First-principles data

La4Rh6O19 (space group I23)
functional: DFT (r2SCAN)
nearest neighbours (Rh–O): 1.95 Å
nearest neighbours (La–O): 2.50 Å